compound, system, functional, remark, result
an α-In2Se3-type monolayer of Al2Te3, "in a form with sixfold metals and the middle anion centred (AbCaB), on the polar form's lattice", r2SCAN+rVV10, not checked against measurements, energy relative to the polar form 333.76 meV per 5-atom cell
"α-In₂Se₃-type monolayer Al₂S₂Se (S-Al-S-Al-Se, bottom to top)", "polarization-flipped form with the fourfold metal on top, at the lattice of the polar form with the fourfold metal at the bottom", PBEsol, not checked against measurements, energy relative to the polar form 56.90 meV per 5-atom cell; electrostatic potential step (vacuum above minus below) 2.163 V
"α-In₂Se₃-type monolayer In₂Se₂Te (Se-In-Se-In-Te, bottom to top)", "AbCaB structure with sixfold metals and centred central anion on the polar form's lattice, measured from the polar form whose fourfold metal lies below", r2SCAN+rVV10, "not checked against measurements; rough, as the gap is nearly or fully closed", energy relative to the polar form 201.08 meV per 5-atom cell
"Al₂SSe₂ monolayer, α-In₂Se₃ structure, selenium-aluminum-sulfur-aluminum-selenium from the bottom", "in a form with sixfold metals and the middle anion centred (AbCaB), on its own relaxed lattice", r2SCAN, not checked against measurements, energy relative to the polar form 420.73 meV per 5-atom cell
α-In₂Se₃-like monolayer Ga₂Se₃, "at -1% biaxial strain, in a form with sixfold metals and the middle anion off-centre, on the polar form's lattice", LDA, "not checked against measurements; the gap closes away from the polar form, so it's sensitive to the k-mesh", energy relative to the polar form 99.81 meV per 5-atom cell
"Al₂Se₂Te monolayer, α-In₂Se₃ structure, selenium-aluminum-tellurium-aluminum-selenium from the bottom", "in a form with sixfold metals and the middle anion off-centre, on the polar form's lattice", r2SCAN, not checked against measurements, energy relative to the polar form 48.64 meV per 5-atom cell